Relaxed structures from a DFT study of Ag on C's site in C (Fd-3m)

They can include metastable forms and reference structures, such as a clean host or a free molecule. Learned potentials proposed many of the starting structures, and made any amorphous part.

A periodic cell (AgC215, charge +2, net moment 1 μB), relaxed in HSE06:
216
Lattice="0 0 10.6793 0 -10.6793 0 10.6793 0 0" pbc="T T T"
C 4.257 -6.927 0.193
C 2.023 -4.693 0.286
C 0.442 -10.235 0.445
C 4.009 -10.242 0.441
C 7.576 -10.246 0.443
C 2.233 -8.468 0.445
C 5.835 -8.504 0.433
C 9.343 -8.457 0.445
C 7.572 -6.679 0.441
C 5.798 -4.903 0.445
C 9.336 -4.891 0.444
C 0.403 -3.073 0.436
C 7.565 -3.112 0.445
C 2.221 -1.327 0.444
C 5.788 -1.333 0.445
C 9.337 -1.328 0.444
C 0.428 -6.669 0.451
C 3.999 -3.097 0.451
C 3.116 -9.353 1.334
C 6.698 -9.368 1.333
C 10.222 -9.355 1.335
C 1.305 -7.587 1.344
C 4.951 -7.621 1.314
C 8.455 -7.568 1.335
Ag 3.165 -5.834 1.284
C 6.684 -5.786 1.334
C 10.222 -5.782 1.338
C 1.291 -3.961 1.333
C 4.917 -3.975 1.344
C 8.452 -4.001 1.336
C 3.112 -2.212 1.338
C 6.685 -2.213 1.335
C 10.216 -2.207 1.338
C 1.331 -0.442 1.336
C 4.898 -0.446 1.335
C 8.456 -0.446 1.335
C 2.222 -10.238 2.227
C 5.79 -10.238 2.224
C 9.339 -10.239 2.228
C 0.412 -8.484 2.241
C 4.005 -8.468 2.217
C 7.568 -8.459 2.224
C 5.798 -6.675 2.217
C 9.336 -6.676 2.229
C 0.423 -4.892 2.227
C 7.568 -4.892 2.227
C 2.222 -3.092 2.227
C 5.814 -3.082 2.241
C 9.338 -3.109 2.227
C 0.439 -1.329 2.227
C 4.006 -1.327 2.229
C 7.569 -1.329 2.228
C 2.024 -6.834 2.426
C 4.164 -4.694 2.426
C 1.327 -9.357 3.123
C 4.896 -9.347 3.116
C 8.452 -9.347 3.118
C 3.105 -7.587 3.145
C 6.677 -7.566 3.116
C 10.217 -7.57 3.126
C 4.917 -5.775 3.145
C 8.452 -5.783 3.119
C 6.687 -3.996 3.123
C 10.226 -4 3.12
C 1.33 -2.217 3.12
C 4.9 -2.207 3.126
C 8.454 -2.22 3.119
C 3.114 -0.443 3.119
C 6.677 -0.443 3.118
C 10.23 -0.445 3.119
C 1.292 -5.787 3.158
C 3.117 -3.961 3.158
C 0.438 -10.24 4.012
C 4.005 -10.235 4.008
C 7.564 -10.234 4.006
C 2.209 -8.484 4.038
C 5.784 -8.453 4.003
C 9.335 -8.46 4.012
C 0.403 -6.683 4.046
C 3.999 -6.669 4.022
C 7.565 -6.675 4.008
C 2.223 -4.892 4.027
C 5.814 -4.879 4.038
C 9.338 -4.892 4.011
C 0.442 -3.112 4.008
C 4.014 -3.073 4.046
C 7.57 -3.108 4.012
C 2.223 -1.329 4.011
C 5.79 -1.326 4.012
C 9.343 -1.333 4.008
C 3.115 -9.355 4.907
C 6.675 -9.345 4.894
C 10.23 -9.346 4.899
C 1.324 -7.57 4.912
C 4.896 -7.565 4.897
C 8.451 -7.566 4.898
C 3.112 -5.782 4.907
C 6.685 -5.785 4.907
C 10.217 -5.782 4.913
C 1.33 -4 4.903
C 4.9 -3.994 4.912
C 8.454 -4.001 4.899
C 3.112 -2.207 4.913
C 6.676 -2.221 4.899
C 10.232 -2.222 4.897
C 1.331 -0.445 4.899
C 4.896 -0.442 4.898
C 8.454 -0.444 4.897
C 2.222 -10.239 5.79
C 5.787 -10.234 5.783
C 9.342 -10.235 5.787
C 0.438 -8.46 5.794
C 4.005 -8.457 5.786
C 7.565 -8.456 5.783
C 2.221 -6.676 5.793
C 5.788 -6.675 5.786
C 9.337 -6.676 5.792
C 0.439 -4.892 5.791
C 4.006 -4.891 5.793
C 7.569 -4.892 5.79
C 2.223 -3.109 5.791
C 5.79 -3.108 5.794
C 9.343 -3.112 5.786
C 0.442 -1.333 5.786
C 4.006 -1.328 5.792
C 7.565 -1.333 5.787
C 1.332 -9.347 6.677
C 4.898 -9.35 6.669
C 8.455 -9.346 6.674
C 3.115 -7.567 6.674
C 6.68 -7.568 6.669
C 10.231 -7.566 6.678
C 1.331 -5.783 6.677
C 4.898 -5.784 6.674
C 8.456 -5.785 6.673
C 3.114 -4.001 6.677
C 6.677 -4.002 6.677
C 10.23 -4.001 6.675
C 1.331 -2.22 6.675
C 4.896 -2.222 6.678
C 8.454 -2.223 6.676
C 3.115 -0.446 6.673
C 6.676 -0.445 6.674
C 10.233 -0.444 6.676
C 0.443 -10.234 7.565
C 4.007 -10.246 7.553
C 7.567 -10.237 7.562
C 2.225 -8.459 7.561
C 5.793 -8.463 7.552
C 9.346 -8.456 7.564
C 0.442 -6.675 7.564
C 4.009 -6.679 7.557
C 7.576 -6.677 7.553
C 2.222 -4.892 7.561
C 5.79 -4.895 7.561
C 9.339 -4.892 7.56
C 0.438 -3.108 7.559
C 4.005 -3.112 7.564
C 7.564 -3.113 7.565
C 2.222 -1.329 7.56
C 5.787 -1.337 7.564
C 9.342 -1.333 7.564
C 3.117 -9.368 8.431
C 6.68 -9.35 8.449
C 4.908 -7.578 8.43
C 8.46 -7.568 8.449
C 3.116 -5.786 8.446
C 6.698 -5.787 8.431
C 10.222 -5.785 8.444
C 1.327 -3.996 8.442
C 3.115 -2.213 8.444
C 4.898 -0.45 8.449
C 10.235 -9.345 8.454
C 1.334 -7.566 8.452
C 4.896 -4.004 8.452
C 8.452 -4.002 8.452
C 6.675 -2.226 8.454
C 10.23 -2.221 8.453
C 1.332 -0.443 8.452
C 8.455 -0.445 8.453
C 2.225 -10.238 9.339
C 5.793 -10.247 9.336
C 9.346 -10.234 9.343
C 0.446 -8.453 9.345
C 4.017 -8.504 9.295
C 7.577 -8.463 9.336
C 2.233 -6.675 9.331
C 5.835 -6.687 9.295
C 9.343 -6.675 9.341
C 0.412 -4.879 9.315
C 4.005 -4.903 9.331
C 7.568 -4.895 9.339
C 2.209 -3.082 9.315
C 5.784 -3.116 9.345
C 9.335 -3.108 9.339
C 0.438 -1.325 9.339
C 4.005 -1.333 9.341
C 7.565 -1.337 9.343
C 4.908 -9.369 10.221
C 1.334 -9.347 10.233
C 8.46 -9.35 10.231
C 3.136 -7.62 10.179
C 6.699 -7.578 10.221
C 10.232 -7.565 10.234
C 1.305 -5.775 10.212
C 4.951 -5.805 10.179
C 8.455 -5.784 10.231
C 3.105 -3.974 10.212
C 6.677 -4.004 10.233
C 10.217 -3.994 10.229
C 1.324 -2.207 10.229
C 4.896 -2.222 10.234
C 8.451 -2.222 10.233
C 6.68 -0.45 10.231
C 3.115 -0.445 10.231
C 10.231 -0.442 10.233

A periodic cell (AgC215, charge +2, net moment 1 μB), relaxed in HSE06:
216
Lattice="0 0 10.6793 0 -10.6793 0 10.6793 0 0" pbc="T T T"
C 1.973 -4.642 0.192
C 4.206 -6.876 0.285
C 0.442 -10.236 0.444
C 4.009 -10.242 0.443
C 7.572 -10.242 0.443
C 5.826 -8.496 0.436
C 9.344 -8.457 0.444
C 0.431 -6.666 0.444
C 7.572 -6.678 0.443
C 9.337 -4.89 0.44
C 0.395 -3.065 0.432
C 3.996 -3.101 0.444
C 7.566 -3.112 0.444
C 2.22 -1.327 0.44
C 5.787 -1.334 0.444
C 9.333 -1.323 0.442
C 2.23 -8.472 0.45
C 5.802 -4.9 0.45
C 3.118 -9.357 1.337
C 6.692 -9.362 1.337
C 10.224 -9.356 1.334
C 1.313 -7.595 1.344
C 4.938 -7.608 1.332
C 8.457 -7.568 1.335
C 6.687 -5.788 1.337
C 10.225 -5.783 1.333
Ag 3.065 -5.734 1.284
C 4.925 -3.983 1.344
C 8.454 -4.002 1.334
C 1.279 -3.949 1.314
C 3.113 -2.216 1.333
C 6.686 -2.214 1.334
C 10.211 -2.201 1.332
C 1.332 -0.444 1.334
C 4.899 -0.447 1.335
C 8.453 -0.443 1.334
C 2.223 -10.242 2.228
C 5.79 -10.241 2.226
C 9.34 -10.24 2.227
C 0.416 -8.487 2.24
C 4.007 -8.477 2.227
C 7.571 -8.46 2.226
C 5.807 -6.677 2.227
C 9.341 -6.677 2.227
C 0.431 -4.894 2.216
C 7.572 -4.893 2.228
C 2.225 -3.101 2.216
C 5.818 -3.085 2.24
C 9.34 -3.11 2.224
C 0.44 -1.331 2.224
C 4.007 -1.332 2.227
C 7.57 -1.33 2.227
C 2.065 -6.876 2.425
C 4.206 -4.735 2.426
C 1.33 -9.362 3.125
C 4.9 -9.352 3.119
C 8.455 -9.349 3.118
C 6.683 -7.569 3.119
C 10.222 -7.573 3.123
C 1.313 -5.794 3.144
C 8.457 -5.786 3.118
C 3.124 -3.983 3.144
C 6.692 -3.999 3.125
C 10.232 -4.003 3.115
C 1.334 -2.222 3.115
C 4.903 -2.212 3.123
C 8.457 -2.222 3.117
C 3.116 -0.447 3.118
C 6.679 -0.445 3.118
C 10.232 -0.447 3.117
C 3.113 -7.608 3.158
C 4.938 -5.782 3.158
C 0.44 -10.244 4.011
C 4.007 -10.241 4.01
C 7.566 -10.236 4.007
C 2.216 -8.496 4.046
C 5.787 -8.457 4.007
C 9.339 -8.461 4.011
C 0.416 -6.691 4.037
C 4.007 -6.677 4.026
C 7.571 -6.677 4.01
C 2.23 -4.9 4.021
C 5.826 -4.886 4.046
C 9.344 -4.895 4.007
C 0.446 -3.116 4.003
C 4.021 -3.085 4.037
C 7.574 -3.11 4.011
C 2.225 -1.334 4.007
C 5.792 -1.329 4.011
C 9.345 -1.335 4.006
C 3.118 -9.362 4.912
C 6.677 -9.347 4.897
C 10.233 -9.348 4.898
C 1.33 -7.575 4.912
C 4.9 -7.569 4.902
C 8.455 -7.568 4.899
C 3.118 -5.787 4.907
C 6.692 -5.787 4.912
C 10.224 -5.784 4.906
C 1.334 -4.004 4.897
C 4.905 -3.999 4.912
C 8.458 -4.003 4.897
C 3.114 -2.214 4.906
C 6.679 -2.223 4.898
C 10.234 -2.225 4.893
C 1.333 -0.448 4.897
C 4.899 -0.445 4.899
C 8.455 -0.446 4.896
C 2.224 -10.241 5.791
C 5.788 -10.236 5.785
C 9.343 -10.236 5.786
C 0.44 -8.461 5.793
C 4.007 -8.46 5.79
C 7.566 -8.457 5.785
C 2.223 -6.678 5.792
C 5.79 -6.677 5.79
C 9.34 -6.677 5.79
C 0.442 -4.894 5.786
C 4.009 -4.893 5.792
C 7.572 -4.894 5.791
C 2.225 -3.112 5.786
C 5.791 -3.11 5.793
C 9.344 -3.113 5.782
C 0.443 -1.335 5.782
C 4.008 -1.33 5.79
C 7.566 -1.334 5.786
C 1.333 -9.348 6.677
C 4.899 -9.349 6.674
C 8.455 -9.346 6.675
C 3.116 -7.568 6.676
C 6.679 -7.568 6.674
C 10.232 -7.567 6.676
C 1.332 -5.785 6.673
C 4.899 -5.786 6.676
C 8.453 -5.784 6.673
C 3.115 -4.002 6.673
C 6.678 -4.003 6.677
C 10.229 -4.001 6.668
C 1.331 -2.219 6.668
C 4.898 -2.222 6.676
C 8.454 -2.223 6.674
C 3.115 -0.443 6.673
C 6.676 -0.446 6.675
C 10.233 -0.444 6.674
C 0.443 -10.233 7.564
C 4.008 -10.24 7.559
C 7.566 -10.236 7.563
C 2.225 -8.457 7.563
C 5.792 -8.461 7.558
C 9.345 -8.456 7.565
C 0.44 -6.674 7.56
C 4.007 -6.677 7.561
C 7.57 -6.677 7.559
C 2.22 -4.89 7.557
C 5.788 -4.895 7.563
C 9.333 -4.892 7.552
C 0.437 -3.107 7.551
C 4.004 -3.11 7.56
C 7.563 -3.113 7.564
C 2.223 -1.323 7.552
C 5.786 -1.335 7.565
C 9.342 -1.332 7.562
C 3.114 -9.356 8.443
C 4.903 -7.573 8.442
C 3.113 -5.783 8.445
C 6.686 -5.784 8.443
C 10.211 -5.783 8.43
C 1.322 -3.992 8.43
C 8.449 -4.001 8.449
C 3.113 -2.201 8.431
C 10.229 -2.219 8.448
C 1.331 -0.439 8.449
C 6.679 -9.348 8.452
C 10.234 -9.343 8.454
C 1.334 -7.565 8.451
C 8.457 -7.567 8.451
C 4.895 -4.003 8.451
C 6.674 -2.225 8.454
C 4.898 -0.447 8.451
C 8.454 -0.444 8.453
C 2.225 -10.236 9.341
C 5.791 -10.244 9.339
C 9.344 -10.233 9.342
C 0.446 -8.453 9.345
C 4.021 -8.487 9.315
C 7.574 -8.461 9.339
C 2.225 -6.666 9.33
C 5.818 -6.691 9.315
C 9.34 -6.674 9.339
C 0.395 -4.883 9.294
C 3.996 -4.894 9.33
C 7.566 -4.894 9.341
C 2.213 -3.065 9.294
C 5.783 -3.116 9.345
C 9.332 -3.107 9.336
C 0.437 -1.322 9.336
C 4.004 -1.331 9.339
C 7.563 -1.335 9.342
C 4.905 -9.362 10.229
C 1.334 -9.347 10.233
C 8.458 -9.348 10.232
C 3.124 -7.595 10.212
C 6.692 -7.575 10.229
C 10.232 -7.565 10.232
C 1.279 -5.764 10.178
C 4.925 -5.794 10.212
C 8.454 -5.785 10.231
C 6.677 -4.004 10.233
C 10.21 -3.992 10.221
C 3.094 -3.949 10.178
C 1.322 -2.2 10.221
C 4.895 -2.222 10.232
C 8.449 -2.219 10.23
C 3.115 -0.444 10.231
C 6.678 -0.448 10.232
C 10.229 -0.439 10.23

A periodic cell (AgC215, charge +1, net moment 2 μB), relaxed in HSE06:
216
Lattice="0 0 10.6793 0 -10.6793 0 10.6793 0 0" pbc="T T T"
C 2.022 -4.691 0.198
C 4.162 -6.832 0.287
C 0.44 -10.24 0.443
C 4.007 -10.239 0.442
C 7.569 -10.239 0.443
C 2.221 -8.471 0.449
C 5.812 -8.481 0.438
C 9.34 -8.46 0.443
C 0.432 -6.675 0.443
C 7.57 -6.676 0.442
C 5.802 -4.891 0.449
C 9.34 -4.893 0.439
C 0.411 -3.08 0.43
C 4.006 -3.102 0.443
C 7.571 -3.109 0.443
C 2.223 -1.33 0.439
C 5.791 -1.33 0.443
C 9.337 -1.328 0.441
C 3.114 -9.355 1.335
C 6.686 -9.355 1.335
C 10.213 -9.368 1.334
C 4.92 -7.589 1.331
C 8.454 -7.568 1.334
C 6.685 -5.784 1.335
C 10.227 -5.788 1.331
C 1.3 -3.969 1.31
C 8.457 -4.002 1.332
C 3.118 -2.217 1.331
C 6.698 -2.203 1.334
C 10.22 -2.21 1.33
C 1.333 -0.448 1.332
C 4.899 -0.445 1.334
C 8.454 -0.444 1.334
C 1.286 -7.622 1.35
Ag 3.065 -5.735 1.384
C 4.952 -3.956 1.35
C 2.222 -10.244 2.227
C 5.789 -10.237 2.225
C 9.335 -10.245 2.224
C 0.401 -8.503 2.229
C 4 -8.471 2.227
C 7.568 -8.459 2.225
C 5.802 -6.67 2.227
C 9.34 -6.68 2.226
C 0.436 -4.903 2.216
C 7.574 -4.892 2.227
C 2.233 -3.106 2.216
C 5.833 -3.071 2.229
C 9.345 -3.113 2.222
C 0.443 -1.335 2.222
C 4.01 -1.33 2.226
C 7.576 -1.326 2.224
C 2.021 -6.921 2.428
C 4.251 -4.691 2.427
C 1.325 -9.368 3.124
C 4.897 -9.35 3.117
C 8.452 -9.35 3.117
C 6.68 -7.567 3.117
C 10.217 -7.578 3.121
C 1.3 -5.809 3.149
C 8.457 -5.786 3.116
C 3.139 -3.969 3.149
C 6.698 -3.995 3.124
C 10.236 -4.007 3.112
C 1.337 -2.226 3.112
C 4.909 -2.207 3.121
C 8.46 -2.222 3.116
C 10.232 -0.451 3.116
C 3.117 -0.448 3.116
C 6.68 -0.442 3.117
C 3.099 -7.622 3.163
C 4.952 -5.769 3.163
C 0.44 -10.247 4.009
C 4.006 -10.24 4.009
C 7.565 -10.235 4.006
C 2.22 -8.503 4.048
C 5.786 -8.455 4.005
C 9.336 -8.463 4.01
C 0.41 -6.688 4.038
C 4.006 -6.675 4.017
C 7.571 -6.676 4.009
C 2.233 -4.903 4.013
C 5.833 -4.89 4.048
C 9.345 -4.896 4.006
C 0.449 -3.118 4
C 4.019 -3.08 4.038
C 7.577 -3.109 4.009
C 2.227 -1.335 4.006
C 5.793 -1.327 4.01
C 9.347 -1.337 4.004
C 3.115 -9.368 4.915
C 10.232 -9.35 4.897
C 6.676 -9.345 4.895
C 1.328 -7.578 4.911
C 4.898 -7.567 4.898
C 8.453 -7.569 4.898
C 3.118 -5.788 4.901
C 6.698 -5.784 4.915
C 10.22 -5.788 4.909
C 1.337 -4.007 4.893
C 4.909 -3.998 4.911
C 8.46 -4.003 4.897
C 3.119 -2.21 4.909
C 6.681 -2.222 4.897
C 10.237 -2.227 4.892
C 1.333 -0.451 4.897
C 4.899 -0.443 4.898
C 8.456 -0.446 4.895
C 2.225 -10.245 5.793
C 5.787 -10.234 5.785
C 9.343 -10.237 5.785
C 0.439 -8.463 5.792
C 4.006 -8.46 5.789
C 7.564 -8.457 5.785
C 2.223 -6.68 5.788
C 5.791 -6.676 5.789
C 9.337 -6.678 5.791
C 0.443 -4.896 5.784
C 4.01 -4.893 5.788
C 7.576 -4.894 5.793
C 2.227 -3.113 5.784
C 5.793 -3.109 5.792
C 9.347 -3.114 5.781
C 0.445 -1.337 5.781
C 4.008 -1.328 5.791
C 7.567 -1.334 5.785
C 1.332 -9.35 6.676
C 4.898 -9.347 6.674
C 8.454 -9.346 6.674
C 3.115 -7.568 6.674
C 6.677 -7.567 6.674
C 10.23 -7.569 6.675
C 1.333 -5.786 6.671
C 4.899 -5.785 6.674
C 8.454 -5.785 6.675
C 3.117 -4.002 6.671
C 6.68 -4.002 6.676
C 10.232 -4.003 6.668
C 1.333 -2.222 6.668
C 4.899 -2.221 6.675
C 8.456 -2.224 6.672
C 3.115 -0.444 6.675
C 6.677 -0.445 6.674
C 10.234 -0.446 6.672
C 0.443 -10.235 7.563
C 4.006 -10.239 7.559
C 7.566 -10.235 7.563
C 2.224 -8.459 7.561
C 5.789 -8.459 7.559
C 9.343 -8.457 7.564
C 0.44 -6.676 7.558
C 4.007 -6.676 7.559
C 7.569 -6.676 7.559
C 2.222 -4.892 7.554
C 5.789 -4.893 7.561
C 9.335 -4.894 7.553
C 0.44 -3.109 7.551
C 4.006 -3.109 7.558
C 7.565 -3.113 7.563
C 2.225 -1.326 7.553
C 5.787 -1.334 7.564
C 9.343 -1.334 7.561
C 3.114 -9.355 8.443
C 1.332 -7.567 8.448
C 4.9 -7.569 8.443
C 3.114 -5.784 8.443
C 6.686 -5.783 8.443
C 10.213 -5.784 8.43
C 1.325 -3.995 8.43
C 4.897 -4.002 8.448
C 8.452 -4.002 8.448
C 3.115 -2.203 8.43
C 10.232 -2.222 8.448
C 1.332 -0.442 8.448
C 6.677 -9.346 8.452
C 10.233 -9.345 8.453
C 8.454 -7.567 8.451
C 6.676 -2.223 8.453
C 4.898 -0.445 8.451
C 8.454 -0.445 8.452
C 2.224 -10.237 9.339
C 5.789 -10.239 9.339
C 9.343 -10.234 9.341
C 0.444 -8.455 9.343
C 4.011 -8.481 9.317
C 7.569 -8.459 9.339
C 2.221 -6.67 9.326
C 5.812 -6.681 9.317
C 9.34 -6.676 9.338
C 0.401 -4.89 9.295
C 4 -4.891 9.326
C 7.568 -4.893 9.339
C 2.22 -3.071 9.295
C 5.786 -3.114 9.343
C 9.337 -3.109 9.335
C 0.439 -1.327 9.335
C 4.006 -1.33 9.338
C 7.564 -1.334 9.341
C 4.9 -9.355 10.228
C 1.332 -9.35 10.231
C 8.454 -9.347 10.231
C 3.118 -7.589 10.209
C 6.686 -7.569 10.228
C 10.23 -7.567 10.231
C 1.286 -5.769 10.176
C 4.92 -5.787 10.209
C 8.454 -5.785 10.23
C 3.099 -3.956 10.176
C 6.68 -4.002 10.231
C 10.217 -3.998 10.22
C 1.328 -2.207 10.22
C 4.898 -2.22 10.231
C 8.453 -2.221 10.229
C 3.115 -0.445 10.23
C 6.677 -0.445 10.231
C 10.23 -0.443 10.229

A periodic cell (AgC215, charge -1, net moment 2 μB), relaxed in HSE06:
216
Lattice="0 0 10.6793 0 -10.6793 0 10.6793 0 0" pbc="T T T"
C 1.984 -4.712 0.203
C 4.187 -6.865 0.262
C 0.441 -10.238 0.442
C 4.006 -10.239 0.443
C 7.571 -10.242 0.444
C 2.226 -8.461 0.445
C 5.819 -8.489 0.446
C 9.34 -8.46 0.442
C 0.431 -6.672 0.436
C 7.568 -6.677 0.443
C 9.338 -4.893 0.439
C 0.402 -3.077 0.441
C 3.999 -3.118 0.45
C 7.568 -3.11 0.445
C 2.223 -1.334 0.441
C 5.788 -1.334 0.445
C 9.334 -1.325 0.443
C 5.795 -4.897 0.451
C 6.692 -9.362 1.333
C 10.217 -9.362 1.335
C 3.115 -9.349 1.334
C 1.298 -7.6 1.35
C 4.933 -7.6 1.318
C 8.455 -7.568 1.334
C 6.682 -5.786 1.338
C 10.228 -5.786 1.33
Ag 3.115 -5.706 1.334
C 1.286 -3.971 1.296
C 8.455 -4.003 1.334
C 3.115 -2.227 1.334
C 6.697 -2.204 1.339
C 10.213 -2.204 1.329
C 1.334 -0.447 1.333
C 4.897 -0.447 1.335
C 8.455 -0.443 1.334
C 4.945 -3.971 1.371
C 2.224 -10.239 2.225
C 5.789 -10.238 2.225
C 9.339 -10.242 2.223
C 0.411 -8.489 2.221
C 4.004 -8.461 2.223
C 7.57 -8.46 2.226
C 5.799 -6.672 2.232
C 9.341 -6.677 2.224
C 0.436 -4.897 2.216
C 7.572 -4.893 2.228
C 2.231 -3.118 2.218
C 5.828 -3.077 2.227
C 9.342 -3.11 2.223
C 0.443 -1.334 2.222
C 4.008 -1.334 2.226
C 7.575 -1.325 2.224
C 2.044 -6.865 2.405
C 4.246 -4.712 2.465
C 1.33 -9.358 3.119
C 4.896 -9.346 3.114
C 8.455 -9.348 3.116
C 6.681 -7.566 3.116
C 10.222 -7.572 3.119
C 1.3 -5.805 3.148
C 8.457 -5.786 3.117
C 6.697 -3.998 3.128
C 10.234 -4.006 3.111
C 1.339 -2.229 3.11
C 4.905 -2.211 3.123
C 8.459 -2.221 3.116
C 3.116 -0.447 3.115
C 6.679 -0.443 3.117
C 10.234 -0.448 3.115
C 3.099 -7.6 3.151
C 4.964 -5.759 3.183
C 3.153 -3.971 3.163
C 0.443 -10.241 4.006
C 4.007 -10.238 4.008
C 7.566 -10.234 4.005
C 2.228 -8.489 4.038
C 5.786 -8.454 4.005
C 9.341 -8.46 4.007
C 0.413 -6.675 4.036
C 4.013 -6.672 4.018
C 7.573 -6.676 4.012
C 2.233 -4.897 4.013
C 9.344 -4.894 4.007
C 0.449 -3.118 4
C 4.008 -3.077 4.047
C 7.575 -3.11 4.01
C 2.227 -1.334 4.006
C 5.79 -1.329 4.009
C 9.347 -1.335 4.004
C 5.842 -4.9 4.061
C 3.114 -9.362 4.911
C 6.676 -9.345 4.895
C 10.234 -9.348 4.894
C 1.33 -7.572 4.906
C 4.898 -7.566 4.9
C 8.456 -7.568 4.897
C 3.119 -5.786 4.9
C 6.707 -5.783 4.925
C 10.219 -5.787 4.909
C 1.338 -4.006 4.894
C 4.909 -3.998 4.915
C 8.46 -4.002 4.898
C 3.12 -2.204 4.915
C 6.679 -2.223 4.897
C 10.237 -2.226 4.891
C 1.334 -0.448 4.894
C 4.898 -0.443 4.898
C 8.456 -0.446 4.894
C 2.226 -10.242 5.79
C 5.787 -10.234 5.784
C 9.345 -10.236 5.784
C 0.442 -8.46 5.788
C 4.007 -8.46 5.788
C 7.565 -8.456 5.784
C 2.225 -6.677 5.787
C 5.793 -6.676 5.791
C 9.338 -6.676 5.79
C 0.442 -4.894 5.785
C 4.01 -4.893 5.79
C 7.579 -4.896 5.797
C 2.226 -3.11 5.786
C 5.791 -3.11 5.794
C 9.347 -3.113 5.782
C 0.445 -1.335 5.781
C 4.006 -1.325 5.794
C 7.566 -1.334 5.785
C 1.333 -9.348 6.673
C 4.897 -9.348 6.674
C 8.455 -9.346 6.673
C 3.115 -7.568 6.673
C 6.678 -7.568 6.674
C 10.232 -7.568 6.673
C 1.332 -5.786 6.671
C 4.898 -5.786 6.676
C 8.455 -5.784 6.673
C 3.115 -4.003 6.673
C 6.679 -4.002 6.678
C 10.23 -4.002 6.668
C 1.333 -2.221 6.669
C 4.898 -2.221 6.678
C 8.455 -2.224 6.673
C 3.115 -0.443 6.673
C 6.676 -0.446 6.675
C 10.234 -0.446 6.672
C 9.331 -4.896 7.549
C 0.444 -10.234 7.563
C 4.005 -10.242 7.557
C 7.565 -10.236 7.563
C 2.223 -8.46 7.559
C 5.789 -8.46 7.559
C 9.344 -8.456 7.563
C 0.437 -6.676 7.556
C 4.006 -6.677 7.56
C 7.572 -6.676 7.557
C 2.221 -4.893 7.557
C 5.788 -4.894 7.562
C 0.439 -3.11 7.553
C 4.004 -3.11 7.561
C 7.563 -3.113 7.565
C 2.225 -1.325 7.553
C 5.785 -1.335 7.566
C 9.343 -1.334 7.562
C 3.116 -9.362 8.436
C 1.333 -7.566 8.447
C 4.9 -7.572 8.441
C 3.111 -5.786 8.447
C 6.691 -5.787 8.437
C 10.203 -5.783 8.422
C 1.321 -3.998 8.432
C 8.45 -4.002 8.449
C 3.11 -2.204 8.432
C 10.231 -2.223 8.449
C 1.332 -0.443 8.449
C 6.676 -9.348 8.453
C 10.234 -9.345 8.452
C 8.454 -7.568 8.45
C 4.893 -4.006 8.453
C 6.673 -2.226 8.455
C 4.896 -0.448 8.453
C 8.454 -0.446 8.452
C 2.224 -10.238 9.339
C 5.787 -10.241 9.341
C 9.344 -10.234 9.341
C 0.444 -8.454 9.342
C 4.003 -8.489 9.309
C 7.569 -8.46 9.34
C 2.217 -6.672 9.329
C 5.818 -6.675 9.311
C 9.337 -6.676 9.335
C 0.388 -4.9 9.286
C 3.998 -4.897 9.334
C 7.566 -4.894 9.34
C 2.222 -3.077 9.3
C 5.782 -3.118 9.346
C 9.334 -3.11 9.337
C 0.44 -1.329 9.338
C 4.004 -1.334 9.34
C 7.562 -1.335 9.343
C 4.9 -9.358 10.228
C 1.335 -9.346 10.233
C 8.455 -9.348 10.231
C 3.131 -7.6 10.196
C 6.688 -7.572 10.228
C 10.229 -7.566 10.231
C 1.266 -5.759 10.164
C 4.93 -5.805 10.198
C 8.452 -5.786 10.23
C 3.078 -3.971 10.184
C 6.676 -4.006 10.236
C 10.213 -3.998 10.219
C 1.326 -2.211 10.224
C 4.891 -2.229 10.237
C 8.451 -2.221 10.23
C 3.114 -0.447 10.232
C 6.676 -0.448 10.232
C 10.231 -0.443 10.23
